First-principles data

1. CaCoIn4 [#51]: r2SCAN (remark: the magnetic order is undecided) largest atomic magnetic moment 0.71 μ_B, magnetisation μ0M 0.00 T, spin polarization ratio at the Fermi energy (absolute value) 0.00 %, energy of the lowest non-ferromagnetic order relative to the ferromagnetic state -5 meV per magnetic atom
2. SrNi6Al6TiO18 [#148]: r2SCAN+U largest atomic magnetic moment 1.65 μ_B, magnetisation μ0M 0.00 T, energy of the lowest non-ferromagnetic order relative to the ferromagnetic state -40.7 meV per magnetic atom
3. MnSnO3 [Pnma]: r2SCAN+U largest atomic magnetic moment 4.20 μ_B, magnetisation μ0M 0.00 T, energy of the lowest non-ferromagnetic order relative to the ferromagnetic state -13 meV per magnetic atom
4. Bi3Rh3O11 [#31]: r2SCAN largest atomic magnetic moment 0.50 μ_B, spin polarization ratio at the Fermi energy (absolute value) 0.00 %